{"formula": "Ba-Y-Cu-Sn compound BaYCu2Sn2", "sg": "P-3m1, #164", "xc": "SCAN", "computed band gap [eV]": 0.00}
{"formula": "Nb4Ru2NiAl9", "sg": "P4mm", "xc": "HSE12s", "computed band gap [eV]": 0.00}
{"formula": "Mg3Al2SiO8", "sg": "Cm, #8", "xc": "WC", "computed band gap [eV]": 3.50}
{"formula": "Ta2GaGe", "sg": "P63/mmc", "xc": "SOGGA", "computed band gap [eV]": 0.00}
{"formula": "C26H16O2", "sg": "P21/c, #14", "case": "+3% biaxial strain in the (010) plane", "xc": "OFR2", "computed band gap [eV]": 1.92}
{"formula": "Fe-Rh-Zn-Sn compound FeRh4ZnSn2", "sg": "P4/mmm, #123", "xc": "hybrid DFT (HSE06)", "remark": "not the ground state", "computed band gap [eV]": 0.00}
{"formula": "scandium indium aluminum nitride (Sc2In2Al3N7)", "sg": "Cm, #8", "case": "-0.8% uniaxial strain along [010]", "xc": "DFT (PBEsol)", "computed band gap [eV]": 1.80}
{"formula": "Ca-Sc-Ir-Pt compound CaScIrPt", "sg": "Amm2, #38", "case": "on the lattice of CaLaIrPt", "xc": "DFT (r2SCAN)", "computed band gap [eV]": 0.00}
{"formula": "ordered InAl0.5Ga0.5Se3", "sg": "P1, #1", "xc": "DFT (r2SCAN)", "computed band gap [eV]": 1.49}
{"formula": "PrRhNiSnSb", "sg": "P4/nmm, #129", "xc": "hybrid DFT (HSE06)", "computed band gap [eV]": 0.00}
{"formula": "strontium bismuth sulfide (SrBi2S4)", "sg": "R3m, #160", "xc": "B1WC", "computed band gap [eV]": 0.25}
{"formula": "Rb2MgCdF6", "sg": "Fm-3m", "xc": "hybrid DFT (HSE06)", "computed band gap [eV]": 7.14}
{"formula": "Sc2Al3P3S3", "sg": "Pmm2", "xc": "N12-SX", "computed band gap [eV]": 2.83}
{"formula": "Ga2Al4P3As3", "sg": "Cm", "xc": "PBE0", "computed band gap [eV]": 2.67}
{"formula": "Co-Ni-In compound Co5NiIn6", "sg": "Cmmm, #65", "xc": "PBEsol+DMFT", "computed band gap [eV]": 0.00}
{"formula": "CaLa2RhO6", "sg": "R-3", "xc": "PBEsol+DMFT", "computed band gap [eV]": 0.38}
{"formula": "La-Cu-Ag compound La8Cu2Ag", "sg": "C2/m, #12", "case": "-2.4% biaxial strain in the (010) plane, other dimensions held", "xc": "DFT (PBEsol)", "computed band gap [eV]": 0.00}
{"formula": "ordered Ba0.5Ca0.5Si2", "sg": "P6/mmm, #191", "xc": "HSEsol", "computed band gap [eV]": 0.00}
{"formula": "C6H4ClBi3", "sg": "P-1", "xc": "optB86b-vdW", "remark": "doubtful: the gap is so narrow that the bands may be crossed or inverted", "computed band gap [eV]": 0.12}
{"formula": "cadmium beryllium telluride (Cd3Be2Te5)", "sg": "Imm2, #44", "xc": "DFT (PBEsol)", "computed band gap [eV]": 1.35}
{"formula": "calcium strontium uranium oxide (Ca2SrUO6)", "sg": "R-3, #148", "xc": "DD-r2SCANH", "computed band gap [eV]": 5.37}
{"formula": "Ga3BN3P", "sg": "Cm, #8", "xc": "hybrid DFT (HSE06)", "remark": "doubtful", "computed band gap [eV]": 0.51}
{"formula": "C6H6O7", "sg": "P212121, #19", "case": "at 0.5 GPa", "xc": "r2SCAN+D3(BJ)", "computed band gap [eV]": 4.91}
{"formula": "Fe-Rh-Pt compound FeRhPt", "sg": "I4mm, #107", "xc": "PBEsol+DMFT", "remark": "not the ground state", "computed band gap [eV]": 0.00}
{"formula": "barium titanium oxide (Ba3TiO5)", "sg": "P-43m, #215", "xc": "evGW0@r2SCAN", "computed band gap [eV]": 3.71}
{"formula": "FePSe", "sg": "P21/c, #14", "case": "+1.5% uniaxial strain along [001]", "xc": "B1WC", "computed band gap [eV]": 1.21}
{"formula": "uranium nickel phosphide (UNiP2)", "sg": "P4/nmm, #129", "case": "+1% biaxial strain in the (001) plane", "xc": "DFT (PBEsol)", "computed band gap [eV]": 0.00}
{"formula": "niobium vanadium ruthenium silicide (NbVRu3Si2)", "sg": "R3m, #160", "case": "+3% biaxial strain in the (0001) plane, other dimensions held", "xc": "AM05", "computed band gap [eV]": 0.00}
{"formula": "U-Rh-In compound URhIn", "sg": "P-62m, #189", "case": "+0.5% biaxial strain in the (0001) plane", "xc": "hybrid DFT (HSE06)", "computed band gap [eV]": 0.00}
{"formula": "tantalum titanium oxide (Ta3TiO8)", "sg": "I-42m, #121", "xc": "hybrid DFT (HSE06)", "remark": "doubtful", "computed band gap [eV]": 0.92}
{"formula": "NbTe4", "sg": "P4/mcc", "case": "+1.5% biaxial strain in the (100) plane, other dimensions held", "experiment": "unstrained NbTe4 (P4/mcc): band gap = 0 eV (metallic, no gap)", "xc": "hybrid DFT (HSE06)", "computed band gap [eV]": 0.00}
{"formula": "HfV2WO10", "sg": "P4", "case": "at 5 GPa", "xc": "hybrid DFT (HSE06)", "computed band gap [eV]": 2.46}